Calculated properties

formula; system; theory; remark; ¹⁷O NMR quadrupolar coupling parameter C_Q [MHz]
amorphous InGaZnO₄ generated with a cooling rate of 270 K/ps; O atom (bonded to 2 In and 1 Ga at 1.81 to 2.09 Å), defect-free, quenched sample 4; LAK on r2SCAN geometries; "such values missed their lab check; a learned potential made the glass"; 4.04